DFT results

| Crystal | Case | Theory | Remark | ¹⁷O QCC (C_Q) [MHz] |
|---|---|---|---|---|
| amorphous InGaZnO4 of low density (4.75 g/cm³) | O atom (bonded to 1 In and 2 Ga at 1.86 to 2.14 Å), defect-free, quenched sample 4 | LAK on r2SCAN geometries | such values missed their lab check; a learned potential made the glass | 5.33 |